When ordered Cs0.5Rb0.25K0.25CdP in C2/m (biaxially strained by +1% in the (010) plane) is calculated with HSE06, the calculated Eg is 0.94 eV.